HSE06-D3(BJ)//r2SCAN+rVV10 gives a neutral Te atom on Si's site in clean Si(001)-(2×1) surface with As as the topmost atomic layer (2.36 nm² simulation cell) (remark: r2SCAN+rVV10 missed its lab check; includes a rearrangement of the surface; its electronic state is in doubt) a segregation energy from layer 9 to layer 4 (between dimer rows), negative if favorable of -0.35 eV.